[r²SCAN] NpRhPr2O8 in No. 2: electron DOS effective mass = 4.7 m₀, CB effective density of states at 300 K = 2.5e+20 cm⁻³, CB1–CB2 separation within the CBM spin channel = 1.10 eV, separation between E_c↑ and E_c↓ = 1.16 eV, valence-band hole effective mass = 5.0 m₀, hole DOS mass m_dh = 4.5 m₀
[r²SCAN] ZnNa2S2 in No. 14: electron DOS effective mass = 0.27 m₀, CB effective density of states at 300 K = 3.6e+18 cm⁻³, energy separation between the two lowest conduction bands = 1.09 eV, valence-band hole effective mass = 1.7 m₀, hole DOS mass m_dh = 1.9 m₀, effective density of states in the valence band at 300 K = 6.8e+19 cm⁻³
[r²SCAN] Mo2AgSbO8 in No. 82: electron DOS effective mass = 5.9 m₀, CB effective density of states at 300 K = 3.6e+20 cm⁻³, energy separation between the two lowest conduction bands = 0.56 eV, valence-band hole effective mass = 2.6 m₀, hole DOS mass m_dh = 5.6 m₀, effective density of states in the valence band at 300 K = 3.3e+20 cm⁻³
[r²SCAN] BeZnSe2 in No. 156: electron DOS effective mass = 0.20 m₀, CB effective density of states at 300 K = 2.2e+18 cm⁻³, energy separation between the two lowest conduction bands = 0.68 eV, valence-band hole effective mass = 0.89 m₀, hole DOS mass m_dh = 1.5 m₀, effective density of states in the valence band at 300 K = 4.6e+19 cm⁻³
[r2SCAN+rVV10] BNH2F2 in No. 36: electron DOS effective mass = 0.61 m₀, CB effective density of states at 300 K = 1.2e+19 cm⁻³, energy separation between the two lowest conduction bands = 2.58 eV, valence-band hole effective mass = 1.9 m₀, hole DOS mass m_dh = 3.9 m₀, effective density of states in the valence band at 300 K = 1.9e+20 cm⁻³
[r2SCAN+U] Nb2CeRb3O8 in No. 164: electron DOS effective mass = 1.6 m₀, CB effective density of states at 300 K = 5.3e+19 cm⁻³, CB1–CB2 separation within the CBM spin channel = 0.00 eV, separation between E_c↑ and E_c↓ = 0.08 eV, hole DOS mass m_dh = 25 m₀, effective density of states in the valence band at 300 K = 3.2e+21 cm⁻³
[r2SCAN+U] CeMnO(AsO4) in C2/c: electron DOS effective mass = 0.35 m₀, CB effective density of states at 300 K = 5.2e+18 cm⁻³, CB1–CB2 separation within the CBM spin channel = 1.67 eV, separation between E_c↑ and E_c↓ = 0.31 eV, hole DOS mass m_dh = 21 m₀, effective density of states in the valence band at 300 K = 2.4e+21 cm⁻³
[r2SCAN+rVV10] Rb2NaNpCl6 in P21/c: electron DOS effective mass = 21 m₀, CB effective density of states at 300 K = 2.4e+21 cm⁻³, CB1–CB2 separation within the CBM spin channel = 0.00 eV, separation between E_c↑ and E_c↓ = 0.77 eV, hole DOS mass m_dh = 18 m₀, effective density of states in the valence band at 300 K = 1.8e+21 cm⁻³
[r2SCAN+U+rVV10] MnRbCsCl4 in No. 11: electron DOS effective mass = 0.51 m₀, CB effective density of states at 300 K = 9.2e+18 cm⁻³, CB1–CB2 separation within the CBM spin channel = 0.13 eV, valence-band hole effective mass = 2.0 m₀, hole DOS mass m_dh = 5.3 m₀, effective density of states in the valence band at 300 K = 3.1e+20 cm⁻³
[r²SCAN] HgMgS2 in No. 160: electron DOS effective mass = 0.15 m₀, CB effective density of states at 300 K = 1.5e+18 cm⁻³, energy separation between the two lowest conduction bands = 2.71 eV, valence-band hole effective mass = 0.83 m₀, hole DOS mass m_dh = 2.0 m₀, effective density of states in the valence band at 300 K = 7.2e+19 cm⁻³
[r²SCAN] InMgF3 in No. 221: electron DOS effective mass = 1.0 m₀, CB effective density of states at 300 K = 2.6e+19 cm⁻³, energy separation between the two lowest conduction bands = 3.56 eV, valence-band hole effective mass = 1.5 m₀, hole DOS mass m_dh = 3.5 m₀, effective density of states in the valence band at 300 K = 1.7e+20 cm⁻³
[r2SCAN+U] ordered spinel NiLi2Ge3O8: electron DOS effective mass = 0.26 m₀, CB effective density of states at 300 K = 3.4e+18 cm⁻³, CB1–CB2 separation within the CBM spin channel = 0.63 eV, separation between E_c↑ and E_c↓ = 0.07 eV, valence-band hole effective mass = 35 m₀, hole DOS mass m_dh = 20 m₀
[r2SCAN+U] Ni2PdF8 in C2/m: electron DOS effective mass = 9.7 m₀, CB effective density of states at 300 K = 7.6e+20 cm⁻³, CB1–CB2 separation within the CBM spin channel = 0.02 eV, valence-band hole effective mass = 9.4 m₀, hole DOS mass m_dh = 10 m₀, effective density of states in the valence band at 300 K = 8.4e+20 cm⁻³
[r²SCAN] barium bismuth oxyborate in No. 11: electron DOS effective mass = 1.5 m₀, CB effective density of states at 300 K = 4.5e+19 cm⁻³, energy separation between the two lowest conduction bands = 0.29 eV, valence-band hole effective mass = 3.2 m₀, hole DOS mass m_dh = 5.5 m₀, effective density of states in the valence band at 300 K = 3.2e+20 cm⁻³
[r2SCAN+U] FeLa3O6 in No. 36: electron DOS effective mass = 5.5 m₀, CB effective density of states at 300 K = 3.2e+20 cm⁻³, CB1–CB2 separation within the CBM spin channel = 0.00 eV, separation between E_c↑ and E_c↓ = 1.06 eV, valence-band hole effective mass = 6.8 m₀, hole DOS mass m_dh = 5.5 m₀
[r²SCAN] Li2CaSiS4 in I-42m: electron DOS effective mass = 0.48 m₀, CB effective density of states at 300 K = 8.5e+18 cm⁻³, energy separation between the two lowest conduction bands = 1.34 eV, valence-band hole effective mass = 0.80 m₀, hole DOS mass m_dh = 0.79 m₀, effective density of states in the valence band at 300 K = 1.7e+19 cm⁻³
[r2SCAN+rVV10] Cs2TcBr5F in I4mm: electron DOS effective mass = 12 m₀, CB effective density of states at 300 K = 9.9e+20 cm⁻³, CB1–CB2 separation within the CBM spin channel = 0.13 eV, valence-band hole effective mass = 4.2 m₀, hole DOS mass m_dh = 5.0 m₀, effective density of states in the valence band at 300 K = 2.8e+20 cm⁻³
[r2SCAN+rVV10] C5H10N10O2 in No. 2: electron DOS effective mass = 8.9 m₀, CB effective density of states at 300 K = 6.6e+20 cm⁻³, energy separation between the two lowest conduction bands = 0.04 eV, valence-band hole effective mass = 15 m₀, hole DOS mass m_dh = 7.2 m₀, effective density of states in the valence band at 300 K = 4.9e+20 cm⁻³
[r2SCAN+rVV10] C15H10Br2O in No. 2: electron DOS effective mass = 5.1 m₀, CB effective density of states at 300 K = 2.9e+20 cm⁻³, energy separation between the two lowest conduction bands = 0.01 eV, valence-band hole effective mass = 3.2 m₀, hole DOS mass m_dh = 6.5 m₀, effective density of states in the valence band at 300 K = 4.2e+20 cm⁻³
[r2SCAN+U+rVV10] V2NaK3Cl9 in No. 12: electron DOS effective mass = 8.4 m₀, CB effective density of states at 300 K = 6.1e+20 cm⁻³, CB1–CB2 separation within the CBM spin channel = 2.01 eV, valence-band hole effective mass = 8.5 m₀, hole DOS mass m_dh = 7.5 m₀, effective density of states in the valence band at 300 K = 5.2e+20 cm⁻³
[r²SCAN] NbRhO4 in No. 109: electron DOS effective mass = 5.7 m₀, CB effective density of states at 300 K = 3.4e+20 cm⁻³, energy separation between the two lowest conduction bands = 0.34 eV, valence-band hole effective mass = 1.5 m₀, hole DOS mass m_dh = 2.3 m₀, effective density of states in the valence band at 300 K = 8.7e+19 cm⁻³
[r2SCAN+rVV10] HfCdCs2S4 in No. 70: electron DOS effective mass = 0.43 m₀, CB effective density of states at 300 K = 7e+18 cm⁻³, energy separation between the two lowest conduction bands = 0.43 eV, valence-band hole effective mass = 3.5 m₀, hole DOS mass m_dh = 11 m₀, effective density of states in the valence band at 300 K = 9.6e+20 cm⁻³
[r2SCAN+rVV10] Bi3Mg2Ba2 in No. 12: electron DOS effective mass = 0.43 m₀, CB effective density of states at 300 K = 7.2e+18 cm⁻³, energy separation between the two lowest conduction bands = 0.48 eV, valence-band hole effective mass = 0.42 m₀, hole DOS mass m_dh = 0.98 m₀, effective density of states in the valence band at 300 K = 2.4e+19 cm⁻³
[r²SCAN] tetragonal SrHfO3 in I4/mcm: electron DOS effective mass = 1.4 m₀, CB effective density of states at 300 K = 4e+19 cm⁻³, energy separation between the two lowest conduction bands = 0.00 eV, valence-band hole effective mass = 2.4 m₀, hole DOS mass m_dh = 8.9 m₀, effective density of states in the valence band at 300 K = 6.6e+20 cm⁻³